First-principles data

We ran r2SCAN on Al3FeMn2 (#123) ((001)-plane biaxial strain: -2%) and found that its average DOS within approximately ±0.4 eV of the Fermi level is 0.659 states/eV per atom, its spin polarisation of the electronic states near the Fermi level is -18.90 % and its highest spin moment of any atom is 2.471 μ_B.
We ran r2SCAN+rVV10 on In2PdNi (#25) ((001)-plane biaxial strain: -1%) and found that its average DOS within approximately ±0.4 eV of the Fermi level is 0.376 states/eV per atom, its strain energy per atom is 2.167 meV per atom and its average of the two in-plane principal stresses (tension taken as positive) is -2.196 GPa.
We ran HSE06 on AgNi2S4 (#10) ((001)-plane biaxial strain: -1.6%) and found that its average DOS within approximately ±0.4 eV of the Fermi level is 0.110 states/eV per atom.
We ran PBEsol on Ni2Ge3Si (Aem2) and found that its average DOS within approximately ±0.4 eV of the Fermi level is 0.355 states/eV per atom.
We ran SCAN on BaPdRhGe2 (F222) (at 1.5 GPa) and found that its average DOS within approximately ±0.4 eV of the Fermi level is 0.529 states/eV per atom.
We ran BEEF-vdW on TaNbMn (Imma) (spins ferromagnetic) and found that its average DOS within approximately ±0.4 eV of the Fermi level is 0.948 states/eV per atom, its spin polarisation of the electronic states near the Fermi level is 13.92 % and its highest spin moment of any atom is 0.942 μ_B.
When PbAgNi2 (#123) is calculated with WC, the average DOS within approximately ±0.4 eV of the Fermi level is 0.610 states/eV per atom.
When Ni6UGe6 (#191) is calculated with PBEsol+SOC, the average DOS within approximately ±0.4 eV of the Fermi level is 0.960 states/eV per atom, the highest spin moment of any atom is 1.621 μ_B and the maximum absolute m_orb over all atomic sites is 1.627 μ_B.
When Sn2Si6C7Ge (#160) is calculated with GFN1-xTB (tight binding), the average DOS within approximately ±0.4 eV of the Fermi level is 0.066 states/eV per atom.
When Sn7C6Si (#160) is calculated with r2SCAN, the average DOS within approximately ±0.4 eV of the Fermi level is 0.226 states/eV per atom.
We ran TPSS on Hf3CN2 (#12) (C2/m configuration, 44% heteroatomic pairs) and found that its average DOS within approximately ±0.4 eV of the Fermi level is 0.249 states/eV per atom.
When Nb2V9 (#12) (under 12 GPa pressure) is calculated with PBEsol, the average DOS within approximately ±0.4 eV of the Fermi level is 1.471 states/eV per atom.
We ran LDA on Ga2SbAs (#187) (lattice fixed to that of Al2SbAs) and found that its average DOS within approximately ±0.4 eV of the Fermi level is 0.426 states/eV per atom.
When Nb2SSeTe2 (#156) (P3m1 configuration, 20% heteroatomic pairs) is calculated with r2SCAN, the average DOS within approximately ±0.4 eV of the Fermi level is 0.705 states/eV per atom.
We ran r2SCAN on Sn4Se5Te3 (P3m1) (on the lattice of W4Se5Te3) and found that its average DOS within approximately ±0.4 eV of the Fermi level is 0.519 states/eV per atom.
When Au7Ta5 (#12) is calculated with PBEsol+SOC, the average DOS within approximately ±0.4 eV of the Fermi level is 0.715 states/eV per atom.
When RuTiSi (#62) ((001)-plane biaxial strain: -1.5%) is calculated with r2SCAN+SOC, the average DOS within approximately ±0.4 eV of the Fermi level is 0.458 states/eV per atom.
We ran BLYP on Fe6Cu3PdNi2 (P4/mmm) and found that its average DOS within approximately ±0.4 eV of the Fermi level is 0.774 states/eV per atom, its spin polarisation of the electronic states near the Fermi level is -53.52 % and its highest spin moment of any atom is 2.719 μ_B.
We ran LDA on Cu12MoCr2 (#87) and found that its average DOS within approximately ±0.4 eV of the Fermi level is 0.587 states/eV per atom, its spin polarisation of the electronic states near the Fermi level is 45.05 % and its highest spin moment of any atom is 3.007 μ_B.
We ran rMS-RPBEl on Al5Pt2Ni2Si3 (#42) and found that its average DOS within approximately ±0.4 eV of the Fermi level is 0.315 states/eV per atom.
When Nb5Ba2O9 (#123) ((100)-plane biaxial strain: +1.5%) is calculated with r2SCAN, the average DOS within approximately ±0.4 eV of the Fermi level is 0.180 states/eV per atom, the strain energy per atom is 7.443 meV per atom and the average of the two in-plane principal stresses (tension taken as positive) is 5.742 GPa.
When Ti2V2O7 (#12) is calculated with PBEsol, the average DOS within approximately ±0.4 eV of the Fermi level is 0.477 states/eV per atom, the spin polarisation of the electronic states near the Fermi level is 92.57 % and the highest spin moment of any atom is 1.766 μ_B.
When IrCo7Ti8 (#139) (under 8 GPa pressure) is calculated with HSE06, the average DOS within approximately ±0.4 eV of the Fermi level is 0.396 states/eV per atom, the spin polarisation of the electronic states near the Fermi level is 60.23 % and the highest spin moment of any atom is 1.729 μ_B.
We ran rev-vdW-DF2 on Sn3Cd4S7 (#44) and found that its average DOS within approximately ±0.4 eV of the Fermi level is 0.115 states/eV per atom.
We ran r2SCAN+D3(BJ) on V2Nb2S5Se3 (Pm) (spins alternating (001) planes) and found that its average DOS within approximately ±0.4 eV of the Fermi level is 0.462 states/eV per atom, its spin polarisation of the electronic states near the Fermi level is 2.71 % and its highest spin moment of any atom is 1.417 μ_B.
We ran vdW-DF-cx on Ti4TaS6Se4 (#156) (lattice fixed to that of TaSn4S6Se4) and found that its average DOS within approximately ±0.4 eV of the Fermi level is 0.559 states/eV per atom.
When Co2SrBa3O9 (#164) is calculated with PBEsol, the average DOS within approximately ±0.4 eV of the Fermi level is 0.590 states/eV per atom, the spin polarisation of the electronic states near the Fermi level is -84.28 % and the highest spin moment of any atom is 1.266 μ_B.
We ran LDA on SbAs (Imm2) (remark: doubtful) and found that its average DOS within approximately ±0.4 eV of the Fermi level is 0.144 states/eV per atom.
We ran PBEsol on MoMnF6 (#194) and found that its average DOS within approximately ±0.4 eV of the Fermi level is 0.862 states/eV per atom, its spin polarisation of the electronic states near the Fermi level is -10.40 % and its highest spin moment of any atom is 4.659 μ_B.
We ran MS0 on Ni4Ti3 (#148) and found that its average DOS within approximately ±0.4 eV of the Fermi level is 0.739 states/eV per atom.
We ran r2SCAN on RhCoPtAl (Pmmm) (spins up-up-down) (remark: doubtful: it relaxed to a cell whose proportions differ from the given one's by over 8%) and found that its average DOS within approximately ±0.4 eV of the Fermi level is 0.608 states/eV per atom, its spin polarisation of the electronic states near the Fermi level is -24.38 %, its highest spin moment of any atom is 2.118 μ_B and its E − E(parallel-spin start) is 19.20 meV per Co atom.
We ran PBEsol on Ca3CrN3 (Cmcm) and found that its average DOS within approximately ±0.4 eV of the Fermi level is 0.422 states/eV per atom, its spin polarisation of the electronic states near the Fermi level is 28.85 % and its highest spin moment of any atom is 0.482 μ_B.